Simulation summary

When the gas-phase oxidative addition of CH$_{3}$CH$_{2}$I to Ni(CO)$_{3}$ to form Ni(C$_{2}$H$_{5}$)I(CO)$_{3}$ is calculated with ωB97X-D3(BJ), the Ni Hirshfeld charge (first reactant) is -0.04 e, the R_C–I (reacting bond in reactant 2) is 2.13 angstrom, the C-I Mayer BO (reacting bond, reactant 2) is 1.03 and the Hirshfeld atomic charge of C at the reaction center in reactant 2 is -0.08 e.

When the gas-phase oxidative addition of Si$_{2}$H$_{6}$ to Ni(CO)$_{3}$ to form Ni(SiH$_{3}$)$_{2}$(CO)$_{3}$ is calculated with ωB97X-D3(BJ), the Ni Hirshfeld charge (first reactant) is -0.04 e, the r_Si–Si (reacting bond, reactant 2) is 2.33 angstrom, the second-reactant Si–Si Mayer bond order for the bond that reacts is 0.95 and the Hirshfeld atomic charge of Si at the reaction center in reactant 2 is 0.2 e.

We ran ωB97X-D3(BJ) on the gas-phase oxidative addition NiCl2 + H2O → NiH(OH)Cl2 and found that its Ni Hirshfeld charge (first reactant) is 0.41 e, its R_O–H (reacting bond in reactant 2) is 0.96 angstrom, its O-H Mayer BO (reacting bond, reactant 2) is 1.00 and its Hirshfeld partial charge on the O atom of the second reactant is -0.33 e.

When the gas-phase oxidative addition Ni(PF3)3 + HCl → NiHCl(PF3)3 is calculated with ωB97X-D3(BJ), the Ni Hirshfeld charge (first reactant) is -0.19 e, the R_Cl–H (reacting bond in reactant 2) is 1.28 angstrom, the Cl-H Mayer BO (reacting bond, reactant 2) is 0.99 and the Hirshfeld partial charge on the Cl atom of the second reactant is -0.13 e.